Calculations on TaNbAsP (Cm) with r2SCANh (remark: doubtful: it includes the strain energy of another functional's geometry) yield an excess enthalpy over a mechanical mixture of Cm TaNbP$_{2}$ and Cm TaNbAs$_{2}$ of 9.127 meV atom⁻¹.